Calculated properties

| compound | space group | system | method | remark | result |
|---|---|---|---|---|---|
| gaseous CoCp(CO)(py) | - | name: carbonyl(cyclopentadienyl)(pyridine)cobalt | ωB97X-D3(BJ) | a ground state's spin is unsure | stockholder (Hirshfeld) charge on Co 0.09 e; total Hirshfeld charge of the cyclopentadienyl group -0.23 e; charge on the carbonyl ligand from Hirshfeld population analysis -0.08 e; Hirshfeld charge on the coordinated pyridine 0.21 e; Hirshfeld spin density on Co 1.86; Hirshfeld α − β electron population of the cyclopentadienyl ligand 0.16 |
| an N dangling bond (backed by two Si) near the interface of Si3N4 on the polar faces of Al0.25Ga0.75N | - | 4.8 Å into the amorphous Si3N4 from interface 2, the N face, (000-1), of Al0.25Ga0.75N against Si3N4, total charge 0, reaction: N-H → bare N + H on a nearby anion | HSE06 + transition-state theory with a kT/h prefactor | one path at one site in one model; not checked against measurements | log10 of the ZPE-corrected reverse rate constant in s⁻¹ at 125 °C 9.9; log10 of the ZPE-corrected reverse rate constant in s⁻¹ at 400 °C 11.4 |
| amorphous In-Ga-Zn oxide (In:Ga:Zn = 2:1:3) | - | Zn atom (neighbours O at 1.94, 1.97 and 2.03 Å; H at 1.67 Å; nearest metal Zn at 2.91 Å; 1.67 Å from the defect) at interstitial H (charge -1; as H on metal; nearest metals Zn at 1.7 Å, Ga at 1.8 Å, In at 2.6 Å, Ga at 3.0 Å and Zn at 3.0 Å) | r2SCAN meta-GGA | such values missed their lab check; a learned potential made the glass; usually not the lowest form at this charge | ⁶⁷Zn C_Q 14.1 MHz; quadrupole asymmetry parameter η 0.79 |
| cubic (zinc-blende) ZnS(110) with H₂S adsorbed two-thirds molecularly and one-third dissociatively as SH and H, at one molecule per surface Zn site | - | band of the S-H stretch of weakly hydrogen-bonded SH bonded to Si and Zn (one mode per cell) at the reacting site after the step S-H* + SiMe3(NMe2) → S-SiMe3* + HNMe2, computational cell 1.2 nm² in area | DFT (PBEsol) | not checked against measurements; the product may have lower forms | IIR per cell (E ⊥ surface) 19 km/mol |
| reaction Hf(NH3)CpCl* → Hf(NH3)(Cp)* + Cl* on Hf/N-terminated HfN(100) | - | - | rev-vdW-DF2 | this method missed its lab check | Ea from the adsorbed reactant 0.50 eV |
| otherwise unpassivated GaP(110) surface | - | reaction AsHC(CH3)3* → AsH* + H* + CH2C(CH3)2(g) (β-hydride elimination; the group's β H atom goes to a surface P atom that is bonded to its site) at two bonded surface atoms (Ga-AsHC(CH3)3 and P-H), slab model with a 1.25 nm² lateral cell | transition-state theory on HSE06-D3(BJ)//r2SCAN+rVV10 | not checked against measurements; a lower path may exist | log k (base 10, s⁻¹), 400 °C -4.5; log k (base 10, s⁻¹), 550 °C -1.0; log k (base 10, s⁻¹), 700 °C 1.5 |
| wurtzite GaN | P63mc | Cd on Ga's site next to Fe on Ga's site, charge -1, spin 5/2, about Cs symmetry | DD-PBE0 on HSE06 geometries | - | sum of Cd atomic spin populations 0.01 electrons; sum of Fe atomic spin populations 4.05 electrons; sum of Ga atomic spin populations 0.12 electrons; sum of N atomic spin populations 0.82 electrons |
| substitutional Sn at the Ti site 0.8 Å below the Si/Ti-terminated TiSi(210) surface | - | setting with a > c > b, off-site relaxation of Sn | r2SCAN+rVV10 on rescaled rev-vdW-DF2 geometries | the same calculation in rev-vdW-DF2 missed its lab check on pure metals | energy to substitute tin for titanium, with solid α-tin and solid titanium as reservoirs 2.52 eV; solute segregation energy (zero at the corresponding site 5.1 Å deep, negative where this site is more stable) -2.38 eV |
| W₂C | P-31m | solute Sc atoms, Δμi ≤ 0 and vacancy E_f ≥ 0 as the only bounds on the rich limits, no limits from other compounds | PBEsol on r2SCAN geometries | the same calculation in r2SCAN missed its lab check | activation energy for W-vacancy-mediated diffusion at equilibrium under W-rich conditions, referenced to the most stable site 5.08 eV; C-rich equilibrium activation enthalpy of diffusion via V_W, with its most stable site as the zero of energy 4.97 eV |
| O-precovered Ru(0001) (0.25 ML, hcp sites, 2×2) | - | C atom (bonded to 3 H and Pt; C-Pt 2.14 Å) of intact adsorbed Pt(MeCp)Me3, areal coverage of 0.99 per square nanometer | RPBE ΔSCF on r2SCAN+rVV10 geometries | its lab check passed, but had no case like this; partly dissociated, with a bond stretched by over 18% | BE(C 1s) relative to the Fermi edge with single-line experimental calibration 283.33 eV |
| amorphous Ga-Zn oxide (Ga:Zn = 1:2) | - | O atom (bonded to 3 Zn; 2.81 Å from the defect) at an O vacancy with one H 3.9 Å away (charge -1; as H on metal; the missing O was bonded to 1 Ga and 3 Zn; the metals nearest to the vacant site are Zn at 1.5 Å, Zn at 1.6 Å, Zn at 1.8 Å, Zn at 2.0 Å and Zn at 3.3 Å) | HSE06 on r2SCAN geometries | such values missed their lab check; a learned potential made the glass; metals trap two of the electrons, and in HSE06 such forms are almost never as stable as charge +1 | C_Q (e²qQ/h) of ¹⁷O 4.51 MHz |
| oxidative attack of aqueous H₂O₂ on the Si–C bond of the Si(OH)₂F-CH₃ cluster used to model a low-κ organosilicate | - | with 3 extra water molecules treated explicitly, 1 mol L⁻¹ etchant, oxidation via a multistep mechanism | ωB97M-V/C-PCM//B3LYP-D4 | this method missed its lab check | ΔG(separated reactants → reactant complex) at 25 °C 19.1 kJ mol⁻¹; free energy ΔG of the reaction intermediate referenced to infinitely separated reactants (adduct, 25 °C) 80.9 kJ mol⁻¹; Gibbs free energy of the product complex relative to the separated reactants at 25 °C -320.3 kJ mol⁻¹ |
| Al₇BN₈ | Cm | platinum interstitial, chemically ordered alloy | HSE06 hybrid DFT | a lower state may be missing; spin-orbit coupling matters here, and is left out; less sure for a partly filled d or f shell; the host's gap may be too narrow; this method missed its lab check | transition level (0/-2) above Ev 4.58 eV; transition level (0/-2) below Ec 0.47 eV |
| Zr–N bond scission by HCl(aq) in the ZrF₃-NH₂ cluster model of an oxidized Zr nitride surface | - | 3 extra explicit H2O, [preassociated etchant] = 1 M, via initial coordination of the entering group to the metal | ωB97M-V/C-PCM//B3LYP-D4 | this method missed its lab check; the change with temperature is unreliable; the metal has fewer neighbors than in many solids, so may react far more easily than its film; the metal may hold too few waters; ωB97M-V's barriers on metals are below measured ones | base-10 logarithm of the per-bond Eyring rate in s⁻¹ at 80 °C and a pre-associated etchant concentration of 1 mol L⁻¹ 7.1 |
| low-density amorphous structure of InGaZnO₄ at 5.24 grams per cubic centimetre | - | O atom (neighbours Ga at 1.83 Å (which has 4 O), In at 2.06 Å (5 O), In at 2.08 Å (6 O); 2.65 Å from the defect) at an O vacancy holding one H (charge -1; as H on metal; the missing O was bonded to 1 In, 1 Ga and 1 Zn; nearest metals Ga at 1.5 Å, Zn at 1.7 Å, In at 2.3 Å, Zn at 3.0 Å and Zn at 3.3 Å) | r2SCAN meta-GGA | such values missed their lab check; a learned potential made the glass; it may ionize in a larger cell; metals trap two of the electrons, and in HSE06 such forms are almost never as stable as charge +1 | C_Q (e²qQ/h) of ¹⁷O 6.08 MHz; quadrupole asymmetry parameter η 0.10 |
| adsorbed Si₂Cl₆ on hydroxylated bixbyite-type In₂O₃(111), 3.4 bridging OH/nm² | - | coverage 0.56 per nm², reacted: split into SiCl2 (on O), SiOCl3 (with O from the surface, unbound) and Cl (on In), 1 Si-Si and 2 Si-Cl bonds opened and 1 Si-Cl bond formed | RPBE-D3//r2SCAN+rVV10 | not checked against measurements; electrons probably enter the slab's conduction band, so it's sensitive to the cell and method; other products may be lower | E_ads for reactive adsorption from the gas phase (negative if exothermic) -3.73 eV |